When orthorhombic barium gallium selenide Ba2GaSe (No. 63) (sheared by +3% between the [100] and [001] axes) is calculated with GGA-PBEsol, the DOS near E_F (about ±0.2 eV) is 0.740 states/eV per atom, the E_strained − E_unstrained is 2.772 meV/atom and the shear stress σ_s is 0.855 GPa.
We ran r²SCAN on monoclinic LiCu2TaSeS3 (No. 5) and found that its V/N is 23.3 Å³/atom.
When monoclinic Rh2BiAsS2 (No. 4) is calculated with GGA-PBEsol (remark: without LO-TO splitting), the top zone-centre optical mode is 365 1/cm.
When hexagonal GdRhGa intermetallic (No. 189) is calculated with GGA-PBEsol, the enthalpy of formation is -0.86 eV/atom.